First-principles data

- tetragonal Cu₂CeGe₂ (space group I4/mmm), (100) slab, 4.2 Å film: r²SCAN magnetic moment 0.17 Bohr magnetons per atom